Computed values

When Mg10Pd9Au2 [No. 139] (face: (0 0 1), rich: Mg) is calculated with r2SCAN meta-GGA, the surface energy of the lowest termination of (001) where Mg is richest is 1.02 J/m².

When CaIr2Ge2 [No. 139] is calculated with r2SCAN+rVV10, the theoretical band gap is 0.00 eV.